DFT results

At the rVV10 level, orthorhombic germanium(II) sulfide shows a VRH shear modulus G of 19.11 GPa, a VRH-averaged elastic modulus E of 47.48 GPa and a polycrystalline Poisson's ratio ν (Hill average) of 0.242.